Calculated properties

1. zinc carbodiimide in R-3m: HSE06 hybrid DFT theoretical lowest direct bandgap 4.750 eV
2. MgAg2SiSe4 in I-42m: r²SCAN+SOC ΔEf -0.6 eV per atom
3. In2Ga3Al2P7 in R3m, same cell size and shape as In2Ga3Al2As7: r2SCAN meta-GGA average distance from each atom to its closest neighbor 2.476 Å, average distance from the P site to its 4 nearest neighbors 2.512 Å
4. Al3NP2 in Imm2: AM05 (remark: doubtful: the gap is so narrow that the bands may be inverted) effective mass of electrons 0.34 m₀
5. Hf2GeTiO8 in Cmm2, on the lattice of Hf2ZrTiO8: r²SCAN+D3(BJ)-ATM wavenumber of the lowest-lying optical phonon at the Brillouin zone centre (negative if imaginary) -77.02 cm⁻¹, average high-frequency dielectric constant 4.970, polarization-averaged long-wavelength refractive index 2.229
6. LiAgCdSiSe3Te in P1: r2SCAN meta-GGA mean atomic volume 26 Å^3/atom
7. Al3Ni2 in Immm, under biaxial strain of +2% in the (100) plane, other dimensions fixed: DFT (PBEsol) (remark: without LO-TO splitting) highest phonon wavenumber at q = 0 (without LO–TO splitting) 336 cm⁻¹
8. WHfZrO6 in P312: PBEsol+SOC N(E) within ~0.2 eV of EF 0.743 states/eV per atom
9. Ba2MgP2 in Cmc21: DFT (PBEsol) wavenumber of the lowest-lying optical phonon at the Brillouin zone centre (negative if imaginary) 60.74 cm⁻¹
10. NbZn2Ga in P4/mmm, ε = -2.25% along [100], all other strain components zero: PET-OMat-S (machine-learned potential) wavenumber of the lowest-lying optical phonon at the Brillouin zone centre (negative if imaginary) 142.5 cm⁻¹
11. Cs3RbTeHI in I4mm: PET-MAD-S 1.6+D3(BJ) (machine-learned potential) mean atomic volume 44 Å^3/atom
12. tellurium in P3121, P = 1.5 GPa: r2SCAN meta-GGA (remark: doubtful: two programs disagree under PBEsol) linear thermal expansion coefficient parallel to the c axis at 300 K 0.484 ×10⁻⁶ K⁻¹; vs observed: Te (trigonal, P3121) at ambient pressure: linear thermal expansion coefficient -1.6 10⁻⁶/K (single crystal, along c, 293 to 373 K)
13. Ta3Ni in Pm-3n, same cell size and shape as Ta3Pd: DFT (PBEsol) wavenumber of the lowest-lying optical phonon at the Brillouin zone centre (negative if imaginary) 82.18 cm⁻¹
14. LuSi2NbO8 in I-4m2: DFT (PBEsol) ΘD (elastic) 624.5 K
15. Rh2Al2Sn in P-3m1, same cell size and shape as Rh2In2Sn: HSE06 hybrid DFT (remark: without LO-TO splitting) highest phonon wavenumber at q = 0 (without LO–TO splitting) 224 cm⁻¹
16. dinickel boride in C2/m: DFT (PBEsol) polycrystalline P-wave velocity 6.955 km s⁻¹, polycrystalline shear wave velocity 3.505 km s⁻¹, ΘD (elastic) 569.3 K
17. Hf2AlC in R-3m, on the lattice of Hf2GaC: HSE06 hybrid DFT wavenumber of the lowest-lying optical phonon at the Brillouin zone centre (negative if imaginary) 134.4 cm⁻¹
18. MgPbSe2 in P-3m1: HSE06 hybrid DFT ΔEf -0.9 eV per atom
19. NbAl7 in P2/m: PET-OMAD-S (machine-learned potential) B0 99 GPa
20. ZrRh in Pnma: r2SCAN meta-GGA electrical resistivity at 300 K 31 μΩ·cm
21. GdSc5TeO12 in P1: HISS total magnetic moment per atom 0.4 μ_B/atom
22. AgMg2Ga in R3m: DFT (PBEsol) wavenumber of the lowest-lying optical phonon at the Brillouin zone centre (negative if imaginary) 63.74 cm⁻¹
23. RbIn2TlSe4 in P-6m2, -1% biaxial strain in the (10-10) plane: DFT (PBEsol) (remark: doubtful) average high-frequency dielectric constant 9.619, polarization-averaged long-wavelength refractive index 3.101
24. BaCa2S3 in Immm: MS1 mean atomic volume 28 Å^3/atom